Simulation summary

With r2SCAN+rVV10, we obtain for orthorhombic FeBiBa$_{2}$Se$_{5}$ in Pnma an energy of formation of -1.4 eV/atom. With r2SCAN, we obtain for the (021) surface of YZn8In7Al8O32 in C2/m a surface energy of 1.1 J/m2. With r2SCAN+D4, we obtain for the (10-17) surface of Li2HfI6 in R-3 a surface energy of 0.1 J/m2. Calculations on interstitial He in GaSi3C3N in Pm with r2SCAN (remark: in a cell of 16 atoms) yield a binding energy of one added He atom of -2.25 eV and a volume that one added He atom takes up of 3.4 Å³.